Calculated properties

- Zn6InGa8 [R-3]: DFT (r2SCAN) L* (CIELAB colour) 94, colour parameter a* 0.00, b* -1, C* 1
- BaCeO2I [Cmcm]: r²SCAN+U net spin moment 0.00 μ_B/atom